r²SCAN run on Al substituting for Cu at the Σ5 (210)[001] symmetric tilt grain boundary in fcc Cu, one Al atom per 0.14 nm² of boundary, pulled along its normal at 0 K with the lateral lattice held, 30-site bicrystal 3.6 Å across at its narrowest with boundaries 12 Å apart (remark: not checked against measurements; too small to tell from the scatter between runs) finished: change in ideal tensile strength (ITS) with respect to the undoped grain boundary = 1.7 %